Simulation summary

When Lu_{Y} in Ni2YZn3 (P6/mmm, No. 191) (substitution level 1/6) is calculated with SevenNet-l3i5 (machine-learned potential), the substitution energy is 0.1 eV.
We ran AM05 on Br_{C} (site 5 of 5) in CSi (P3m1, No. 156) (substitution level 1/20) (remark: doubtful: it includes the strain energy of another functional's geometry) and found that its substitution energy is 4.9 eV.
When Hg_{Al} (site 2 of 2) in Al2GaN5Sc2 (R3m, No. 160) (substitution level 1/8) is calculated with hybrid DFT (HSE06) (remark: doubtful: it includes the strain energy of another functional's geometry), the substitution energy is 8.5 eV.
We ran DFT-PBEsol on Be_{Mg} (site 3 of 3) in Mg5P8 (C2/m, No. 12) (substitution level 1/20) and found that its substitution energy is 1.8 eV.
We ran DFT (r2SCAN) on W_{Ti} (site 1 of 5) in N4Ta3Ti5 (P4mm, No. 99) (substitution level 1/20) and found that its substitution energy is 0.3 eV.
We ran DFT-PBEsol on As_{Sn} in CdP2Sn chalcopyrite (substitution level 1/8) and found that its substitution energy is 1.3 eV.
We ran SCAN+rVV10 on In_{V} in dreyerite (BiO4V) (substitution level 1/6) (remark: doubtful: it includes the strain energy of another functional's geometry) and found that its substitution energy is 7.9 eV.
When Zr_{Y} (site 1 of 2) in In5LaY4 (P4/mmm, No. 123) (substitution level 1/16) is calculated with hybrid DFT (HSE06) (remark: doubtful: it includes the strain energy of another functional's geometry), the substitution energy is 1.0 eV.
We ran MACE-MPA-0 (machine-learned potential) on Al substituting for Ga (site 2 of 3) in Mg2CuGa8 (Cmmm) (1 in 24) (remark: doubtful) and found that its substitution energy is 0.1 eV.
We ran r²SCAN+D3(BJ) on P substituting for Te (4-fold site) in PdTe4 (Pmna) (1 in 32) and found that its substitution energy is 0.6 eV.
When C_{Ge} (next to 2 Ge, 2 Ta and 7 V) in Ge6Ta3V7 (P-62m, No. 189) (substitution level 1/12) is calculated with r²SCAN+SOC (remark: doubtful: it includes the strain energy of another functional's geometry), the substitution energy is 1.7 eV.
We ran PET-OMat-S (machine-learned potential) on Mg_{Ti} in GaIr4TiZn2 (P4/mmm, No. 123) (substitution level 1/4) and found that its substitution energy is 1.6 eV.
When Sn_{In} in InK2O4Tl (P2/m, No. 10) (substitution level 1/4) is calculated with SevenNet-l3i5+D3(BJ) (machine-learned potential), the substitution energy is -0.3 eV.
When P_{Ge} in stannite-type Cu2GeTe4Zn (substitution level 1/4) is calculated with SevenNet-l3i5 (machine-learned potential), the substitution energy is 0.7 eV.
We ran r²SCAN+rVV10 on Sb_{Te} (site 1 of 3) in a sheet of ordered WSe0.5Te1.5 (substitution level 1/18) (remark: doubtful: it includes the strain energy of another functional's geometry) and found that its substitution energy is 1.4 eV.
We ran DFT (r2SCAN) on Pb substituting for Mg in Mg4IrCu (I422) (1 in 32) and found that its substitution energy is 0.5 eV.
When Ni_{Mn} in MnRh2Ti (P4/mmm, No. 123) (substitution level 1/8) is calculated with DFT (r2SCAN), the substitution energy is 1.2 eV.
When C_{O} in NOTi6 (R-3, No. 148) (substitution level 1/4) is calculated with DFT-PBEsol, the substitution energy is 4.2 eV.
We ran hybrid DFT (HSE06) on Se_{P} (5-fold site) in Ca2Ni4P3Zn (C222, No. 21) (substitution level 1/9) (remark: doubtful: it includes the strain energy of another functional's geometry) and found that its substitution energy is -0.3 eV.
When Si_{Ga} (site 1 of 4) in Ga4In4PSb7 (Pm, No. 6) (substitution level 1/8) is calculated with PET-OMat-S (machine-learned potential), the substitution energy is 1.0 eV.
We ran DFT-PBEsol on Sn_{C} (site 6 of 6) in C3GeSi (Cm, No. 8) (substitution level 1/18) and found that its substitution energy is 0.6 eV.
We ran DFT-PBEsol on Mo substituting for Ti in TiS2 (I41/amd) (1 in 8) and found that its substitution energy is 2.3 eV.
When Ge_{P} (site 2 of 4) in AsGaIn2P2 (Cm, No. 8) (substitution level 1/12) is calculated with hybrid DFT (HSE06) (remark: doubtful: it includes the strain energy of another functional's geometry), the substitution energy is 2.0 eV.
When Y_{Hf} in HfRu3Zr2 (P4/mmm, No. 123) (substitution level 1/4) is calculated with PET-OMat-S (machine-learned potential), the substitution energy is 1.0 eV.
We ran hybrid DFT (HSE06) on Zr_{Mo} in body-centered cubic Mo (substitution level 1/32) (remark: doubtful) and found that its substitution energy is -0.2 eV.
We ran r²SCAN+D3(BJ) on Si_{C} (site 3 of 3) in C5Ti8 (R-3m, No. 166) (substitution level 1/10) and found that its substitution energy is 4.0 eV.
When Mn_{Co} (next to 5 Si and 3 V) in Co2Si3V (R3m, No. 160) (substitution level 1/8) is calculated with hybrid DFT (HSE06), the substitution energy is 2.6 eV.
When Sn substituting for As (site 2 of 2) in In5P2As3 (F222) (1 in 9) is calculated with MACE-MPA-0 (machine-learned potential), the substitution energy is 0.9 eV.
We ran SOGGA11 on In_{Cd} in CdF7TlZr (Cmcm, No. 63) (substitution level 1/4) (remark: doubtful: it includes the strain energy of another functional's geometry) and found that its substitution energy is 1.0 eV.
When Pt_{Cu} in CuIn5 (I4/mcm, No. 140) (substitution level 1/4) is calculated with PET-OMat-S (machine-learned potential), the substitution energy is -1.4 eV.
When Pd substituting for Cu in Nb4CuSi (P4/mcc) (1 in 8) is calculated with SG4, the substitution energy is -0.4 eV.
When Sn substituting for Ga (next to 6 Ga and 6 Ti) in Ti3TaGa2N2 (P3m1) (1 in 8) is calculated with MACE-MPA-0 (machine-learned potential), the substitution energy is 0.4 eV.